PET-OMat-S (machine-learned potential) gives a Sr substitutional on Mo (Sr$_\text{Mo}$) in A15 Mo$_{3}$Ge [Pm$\bar{3}$n, cubic] (1 in 24) a substitution energy of 4.49 eV.
hybrid DFT (HSE06) gives a Ga$_{2}$AlP$_{2}$Sb(010) slab [Imm2, orthorhombic] (12.0 Å film) an ionization potential of 5.04 eV.
DFT (r2SCAN) predicts that RhFeNi$_{2}$O$_{6}$ (rhodium iron nickel oxide) [R3, rhombohedral] has a largest spin moment on one atom of 3.871 μB.
DFT (r2SCAN) predicts that a (110) slab of WMoSi$_{2}$ (tungsten molybdenum silicide) [P4mm, tetragonal] (11.2 Å film) has a work function of 4.51 eV.
DFT-PBEsol gives Mg$_{2}$ZnBN$_{3}$ [P6$_{3}$/mmc, hexagonal] a shear modulus (Hill average) of 39.77 GPa, a Young's modulus (Hill average) of 107.1 GPa, an elastic constant C11 of 185.2 GPa and an elastic constant C12 of 94.95 GPa.
vdW-DF2 gives a slab cut parallel to the (101) plane of Sr$_{6}$Sb$_{3}$O$_{2}$ (about 15 Å thick (on the ordered crystal's own axes), with N for the outermost O) a calculated band gap of 0.00 eV.
DFT-PBEsol predicts that a neutral Y vacancy (12-fold site) in Y2Pd5Si2 [P4/mmm] (36-atom cell) has a density of states within about 0.4 eV of the Fermi level of 0.444 states/eV per atom.
DFT (LDA) gives a 2D sheet of Mg$_{2}$Al$_{2}$S$_{3}$Te$_{2}$ [P$\bar{3}$m1, trigonal] (1 layer) a calculated smallest direct gap of 2.848 eV.